Simulation summary

At the r²SCAN level, the CoVS3 (100) surface [P2_1/m] (5.8 Å film) shows a workfunction of 5.82 eV.

According to PBEsol, the Hf2ZrTiN4 (010) surface [C2/m] (6.3 Å film) has a workfunction of 3.26 eV.

At the PBEsol level, the YSc2CuAl3Ge2 (010) surface [Amm2] (17.7 Å film) shows a workfunction of 3.45 eV.

According to r²SCAN, the Y8InSe4 (101) surface [I4/m] (11.3 Å film) has a workfunction of 3.06 eV.

At the HSE06 level, the Ir5Pt (110) surface [P4/mmm] (3.8 Å film) shows a workfunction of 5.97 eV.

According to r²SCAN, the Zr2CoSi (010) surface [Pmc2_1] (5.3 Å film) has a workfunction of 4.31 eV.

According to AM05, the Ca3Pd2Sn3 (010) surface [C2/m] (4.6 Å film) has a workfunction of 2.89 eV.

According to SG4, a (100)-oriented film of La5Ir2Zn5 (about 12 Å thick (on the ordered crystal's own axes)) has a workfunction of 2.55 eV.